DFT results

Formula, Space group, Functional, ΔH_f [eV per atom]
Al4La3Si4, Immm, r²SCAN, -0.55